Crystal; Space group; Method; Result
NbCuSiSb; P1, triclinic; r²SCAN+rVV10; "crystal density 6.89 g/cm³; energy relative to the most stable decomposition products 72 meV/atom; atomization energy per atom 4.96 eV per atom; density of states at the Fermi energy 0.28 per eV per atom"
Na₃Mn₂P₃; P2₁/c, monoclinic; DFT-r2SCAN; "crystal density 2.91 g/cm³; energy relative to the most stable decomposition products 16 meV/atom; atomization energy per atom 3.13 eV per atom"
MnScInAlO6; P31m; DFT-r2SCAN; "crystal density 5.16 g/cm³; atomization energy per atom 5.79 eV per atom"
Co₃MnSe₄; Cm, monoclinic; r²SCAN+rVV10; "crystal density 5.54 g/cm³; energy relative to the most stable decomposition products 113 meV/atom; atomization energy per atom 4.00 eV per atom"